Calculated properties

According to vdW-DF-C09, Co substituting for Ir (site 3 of 3) in Ir5Cr4V (P4/mmm) (10% Co doping) has a DOS within ~0.4 eV of E_F of 1.036 states/eV per atom.